{"formula": "reaction H2* → 2 H* on Mo(110) precovered with 1.1 PhEt per nm²", "case": "1.75 nm² cell, PhEt: ethylbenzene", "xc": "optB88-vdW//rev-vdW-DF2", "remark": "the same calculation in rev-vdW-DF2 missed its lab check on clean surfaces' barriers", "E_a,rev (from separately adsorbed products) [eV]": 1.06, "E_TS relative to the gas-phase reactant [eV]": -0.27}